First-principles data

| compound | system | functional | remark | standard deviation of the defect formation energy across sites (q = +1) [eV] | standard deviation of the defect formation energy across sites (q = -1) [eV] |
|---|---|---|---|---|---|
| N_O in a-InGaZnO$_4$ | E$_F$ = E$_C$, with ½N$_2$ and ½O$_2$ as reference states | HISS | a learned potential made the glass; not checked against measurements, and a related check on crystals missed | 0.45 | 0.22 |